Q: What does PBEsol give for rhombohedral Co<sub>2</sub>PtNi<sub>2</sub> (10-11) [No. 166] (d<sub>slab</sub> = 6.7 Å)?
A: The density of states within about 0.2 eV of the Fermi energy is 1.360 states/eV per atom, the spin polarization ratio near the Fermi energy is -70.38 % and the largest on-site spin moment is 1.972 μB.

Task: estimate the optPBE-vdW result for the (10-10) surface of Sc4AgIn2Ga [R-3m] (5.6 Å film).
Answer: density of states within about 0.2 eV of the Fermi energy 1.262 states/eV per atom

Q: What does PBEsol give for the (100) surface of Ni2SnSb [Pmmn] (11.9 Å film)?
A: The density of states within about 0.2 eV of the Fermi energy is 0.590 states/eV per atom.

Task: estimate the WC result for tetragonal Nb<sub>2</sub>Pd [No. 140].
Answer: density of states within about 0.2 eV of the Fermi energy 1.132 states/eV per atom

Task: estimate the LDA result for a (100) surface slab of BaRuZnP (film thickness ~8 Å, plane indexed on the ordered lattice, Os replacing the outermost Ru atoms).
Answer: density of states within about 0.2 eV of the Fermi energy 0.563 states/eV per atom

Task: estimate the LDA result for cubic Pd<sub>4</sub>Al (001) [No. 198] (d<sub>slab</sub> = 13.2 Å).
Answer: density of states within about 0.2 eV of the Fermi energy 0.560 states/eV per atom

Q: What does r²SCAN+rVV10 give for Sc4Rh2CuZn [R-3m]?
A: The density of states within about 0.2 eV of the Fermi energy is 0.614 states/eV per atom.

Task: estimate the HISS result for a sheet of NbMoSe3Te [Pmn21] (3 layers).
Answer: density of states within about 0.2 eV of the Fermi energy 0.465 states/eV per atom

Task: estimate the PBEsol result for orthorhombic TiVO<sub>4</sub> (100) [No. 51] (d<sub>slab</sub> = 7.6 Å).
Answer: density of states within about 0.2 eV of the Fermi energy 0.346 states/eV per atom, spin polarization ratio near the Fermi energy 72.27 % and largest on-site spin moment 0.862 μB

Task: estimate the HSEsol+SOC result for the (11-20) surface of BaSrRhGe [R3m] (4.3 Å film) (remark: doubtful).
Answer: density of states within about 0.2 eV of the Fermi energy 0.723 states/eV per atom

Task: estimate the BEEF-vdW result for tetragonal Ti<sub>5</sub>RhCo<sub>4</sub> (110) [No. 123] (d<sub>slab</sub> = 8.3 Å).
Answer: density of states within about 0.2 eV of the Fermi energy 0.932 states/eV per atom, spin polarization ratio near the Fermi energy 10.52 % and largest on-site spin moment 0.720 μB

Q: What does r²SCAN+SOC give for orthorhombic Zr<sub>5</sub>C<sub>4</sub>N (010) [No. 71] (d<sub>slab</sub> = 7.0 Å)?
A: The density of states within about 0.2 eV of the Fermi energy is 0.199 states/eV per atom.

Q: What does PBEsol give for the (100) surface of Ir2PdSi2 [P4/mbm] (10.5 Å film)?
A: The density of states within about 0.2 eV of the Fermi energy is 0.479 states/eV per atom.

Task: estimate the r2SCAN result for CrAl4 [I4/m] (remark: doubtful: it relaxed to a cell whose proportions differ from the given one's by over 8%).
Answer: density of states within about 0.2 eV of the Fermi energy 0.449 states/eV per atom, spin polarization ratio near the Fermi energy -23.42 %, shear modulus (VRH average) 58.26 GPa, VRH-averaged elastic modulus E 142.9 GPa, C<sub>11</sub> 174.3 GPa and C<sub>12</sub> 67.24 GPa

Task: estimate the HSE06 result for a (100) film of SrIn2Bi (about 10 Å thick (on the ordered crystal's own axes), with Ga for the outermost In).
Answer: density of states within about 0.2 eV of the Fermi energy 0.277 states/eV per atom

Q: What does PBEsol give for orthorhombic FeCo<sub>3</sub>Pd<sub>3</sub> (100) [No. 44] (d<sub>slab</sub> = 6.6 Å)?
A: The density of states within about 0.2 eV of the Fermi energy is 1.033 states/eV per atom, the spin polarization ratio near the Fermi energy is -69.46 % and the largest on-site spin moment is 3.033 μB.

Q: What does SG4 give for the (10-10) surface of Ba2Au6Ge3 [P-62m] (20.5 Å film)?
A: The density of states within about 0.2 eV of the Fermi energy is 0.392 states/eV per atom.

Task: estimate the r2SCAN result for Rh2O3(II)-type Fe<sub>2</sub>O<sub>3</sub> (100) (d<sub>slab</sub> = 6.9 Å).
Answer: density of states within about 0.2 eV of the Fermi energy 0.492 states/eV per atom, spin polarization ratio near the Fermi energy -62.78 % and largest on-site spin moment 3.994 μB

Task: estimate the SOGGA result for the (101) surface of Ca2Rh [I4/mcm] (11.5 Å film).
Answer: density of states within about 0.2 eV of the Fermi energy 0.639 states/eV per atom

Q: What does r2SCAN give for hexagonal CrIr (11-20) [No. 187] (d<sub>slab</sub> = 6.6 Å) (remark: doubtful: the cells may be in different spin or electronic states, so their differences needn't come from the stated change)?
A: The density of states within about 0.2 eV of the Fermi energy is 0.993 states/eV per atom.

Task: estimate the HSE12s result for tetragonal Mg<sub>4</sub>PtCu [No. 97].
Answer: density of states within about 0.2 eV of the Fermi energy 0.401 states/eV per atom

Task: estimate the HSE06 result for tetragonal NpOS [No. 129] (remark: doubtful).
Answer: density of states within about 0.2 eV of the Fermi energy 0.639 states/eV per atom and spin polarization ratio near the Fermi energy 100 %

Q: What does PBEsol give for MnP-type PtSi (110) (d<sub>slab</sub> = 4.5 Å) (remark: doubtful)?
A: The density of states within about 0.2 eV of the Fermi energy is 0.413 states/eV per atom.

Task: estimate the HSE06 result for the (101) surface of CuGa2Te4 [I-42m] (10.3 Å film).
Answer: density of states within about 0.2 eV of the Fermi energy 0.514 states/eV per atom

Q: What does optB88-vdW give for Pd4AuZn5 [P4/mmm]?
A: The density of states within about 0.2 eV of the Fermi energy is 0.267 states/eV per atom.

Task: estimate the vdW-DF-cx result for the (11-20) surface of BaZn2Al [R3m] (8.7 Å film) (remark: doubtful).
Answer: density of states within about 0.2 eV of the Fermi energy 0.627 states/eV per atom

Q: What does PBEsol give for a (10-10) surface slab of Ti<sub>2</sub>ZnN (around 13 Å in thickness)?
A: The density of states within about 0.2 eV of the Fermi energy is 0.680 states/eV per atom.

Task: estimate the PBEsol result for trigonal MnIr<sub>3</sub>Al<sub>2</sub> (10-10) [No. 164] (d<sub>slab</sub> = 14.7 Å).
Answer: density of states within about 0.2 eV of the Fermi energy 0.531 states/eV per atom, spin polarization ratio near the Fermi energy 31.13 % and largest on-site spin moment 3.340 μB

Q: What does PBEsol give for tetragonal VNiGa (110) [No. 107] (d<sub>slab</sub> = 11.3 Å)?
A: The density of states within about 0.2 eV of the Fermi energy is 0.903 states/eV per atom.

Task: estimate the r2SCAN result for monoclinic Y<sub>6</sub>C<sub>2</sub>N (010) [No. 12] (d<sub>slab</sub> = 5.3 Å).
Answer: density of states within about 0.2 eV of the Fermi energy 0.982 states/eV per atom

Task: estimate the PBEsol result for cubic Mn<sub>4</sub>GeS<sub>8</sub> (001) [No. 216] (d<sub>slab</sub> = 9.3 Å).
Answer: density of states within about 0.2 eV of the Fermi energy 0.509 states/eV per atom, spin polarization ratio near the Fermi energy 50.95 % and largest on-site spin moment 1.381 μB

Task: estimate the HSE06 result for the (010) surface of BaRh2In5 [Immm] (15.6 Å film).
Answer: density of states within about 0.2 eV of the Fermi energy 0.434 states/eV per atom